## GaS (gallium(II) sulfide), two-dimensional structure, two layers, turned 180°, S over a hollow
HSE03 results
calculated band gap: 2.65 eV

## TaNbAsP (Pmm2), 1 + 1 superlattice
MACE-MPA-0 (machine-learned potential) results
incompressibility: 203 GPa

## TaVC2 (P-6m2, #187)
SevenNet-l3i5 (machine-learned potential) results
isotropic shear modulus μ (Hill approximation): 100.8 GPa
modulus of elasticity (Hill average): 262.6 GPa
elastic stiffness coefficient c11: 374.6 GPa
elastic stiffness coefficient c12: 152.8 GPa
elastic stiffness coefficient c13: 93.57 GPa
elastic stiffness coefficient c33: 588.2 GPa

## CrPCl, two-dimensional structure, two layers, parallel, P over Cl
vdW-DF-C09 results
remark: doubtful
WF: 6.31 eV